Calculated properties

crystal & symmetry & system & method & remark & result \\
\hline
BiSbTe3 & P2/m & Pb on Bi's site, an ordered alloy & DD-RSH-CAM + a hydrogenic model with r2SCAN's band mass & an unsure finite-size correction; spin-orbit coupling matters here, and is left out; this method missed its lab check & ε(−/0) − Ev 0.00 eV; Ec − ε(−/0) 0.47 eV \\
amorphous In-Ga oxide (In:Ga = 2:1) & - & Ga atom (neighbours O at 1.83, 1.85 and 1.90 Å; H at 1.57 Å; nearest metal Ga at 3.04 Å; 1.57 Å from the defect) at an O vacancy holding one H (charge -1; as H on metal; the missing O was bonded to 2 In and 2 Ga; nearest metals In at 1.9 Å, Ga at 1.9 Å, Ga at 2.1 Å, In at 2.6 Å and Ga at 3.5 Å) & r²SCAN & such values missed their lab check; a learned potential made the glass; metals trap two of the electrons, and in HSE06 such forms are almost never as stable as charge +1; the sign means little, as η is near 1 & ⁷¹Ga quadrupole coupling constant (C_Q) 11.3 MHz; asymmetry parameter η of the electric field gradient tensor 0.98 \\
amorphous In-Zn-O with In:Zn = 5:1 & - & O atom (bonded to 4 In at 2.12 to 2.38 Å) (the lower in coupling of 2 such), defect-free, quenched sample 7 & r2SCAN with semicore states & such values missed their lab check; a learned potential made the glass & C_Q (e²qQ/h) of ¹⁷O -2.56 MHz \\
conversion of adsorbed Ir(acac)(CO)2 into Ir(CH3C(O)CC(CH3)O)(CO)2* and H* on Ir(111) pre-covered with 5.6 NH species nm⁻² & - & 1.61 nm² cell, acac: acetylacetonate & harmonic transition-state theory on r2SCAN+rVV10//rev-vdW-DF2 & the same calculation in rev-vdW-DF2 missed its lab check on clean surfaces' barriers; the layer has a lower arrangement that the search missed; the barrier may be far too high, as the path may not begin at the reactant's lowest pose; the layer rearranges into a higher form than its reference, and a lower one may exist; the search may have missed a lower arrangement of the layer; may be too fast, as any rise to the separated fragments isn't counted & log10 of the rate constant of the forward reaction in s⁻¹ at 200 °C 1.4; log10 of the rate constant of the forward reaction in s⁻¹ at 300 °C 3.3; log10 of the rate constant of the forward reaction in s⁻¹ at 400 °C 4.7; log10(reaction probability per collision from the gas) at 300 °C, site blocking by the layer ignored 0.0 \\